DFT results

With HSE06 (partly with r2SCAN force constants) + T-matrix, we obtain for Cr substituting for Si in zinc-blende GeSi (ordered supercell, q = 0, 2 unpaired spins) (remark: not checked against measurements; leaves out scattering by the defect's spin or reorientation; from a small supercell, whose images affect the defect strongly; the real, disordered material conducts heat much less well) a lowest resonant phonon-scattering frequency (sharp or broad, from the scattering phase shifts) of 2.1 THz.
Calculations on Cd on Si's site in β-Si3N4 (P63/m) (charge -2) with PBEsol (partly with r2SCAN force constants) + T-matrix (remark: not checked against measurements; the defect's scattering is probably a little low; a charged defect's resonance can depend on the cell's size; this method makes the pure crystal's conductivity far too high) yield a lowest resonant phonon-scattering frequency (sharp or broad, from the scattering phase shifts) of 2.5 THz.
With PBEsol (partly with r2SCAN force constants) + T-matrix, we obtain for C substituting for Ga in zinc-blende gallium monoarsenide (F-43m) (neutral charge state with 1 unpaired electron) (remark: not checked against measurements; leaves out scattering by the defect's spin or reorientation; the change in the bonds probably reaches beyond the atoms calculated; from a small supercell, whose images affect the defect strongly) a lowest resonant phonon-scattering frequency (sharp or broad, from the scattering phase shifts) of 3.2 THz.
Calculations on the oxygen monovacancy (V_O) in baddeleyite-type hafnium(IV) oxide (neutral, threefold-coordinated O site) with HSE06 (partly with r2SCAN force constants) + T-matrix (remark: not checked against measurements; the host's anharmonic force constants fit less well than usual; a lower structure may have been missed; this charge state may not be the stable one) yield a lowest resonant phonon-scattering frequency (sharp or broad, from the scattering phase shifts) of 3.0 THz.
With HSE06 (partly with r2SCAN force constants) + T-matrix, we obtain for Zr substituting for C in 3C-carborundum (F-43m) (charge q = 0, off-site relaxation of Zr, quasi-interstitial beside the vacant site) (remark: not checked against measurements; from a small supercell, whose images affect the defect strongly) a lowest resonant phonon-scattering frequency (sharp or broad, from the scattering phase shifts) of 3.3 THz.
With r2SCAN + T-matrix, we obtain for a Ni interstitial in diamond (carbon) (charge-neutral) (remark: not checked against measurements) a lowest resonant phonon-scattering frequency (sharp or broad, from the scattering phase shifts) of 3.0 THz.
Calculations on Hf substituting for Zn in wurtzite zinc monoxide (P63mc) (q = +2) with r2SCAN + T-matrix (remark: not checked against measurements; the defect's scattering is probably a little low; a charged defect's resonance can depend on the cell's size; the change in the bonds probably reaches beyond the atoms calculated) yield a lowest resonant phonon-scattering frequency (sharp or broad, from the scattering phase shifts) of 1.3 THz.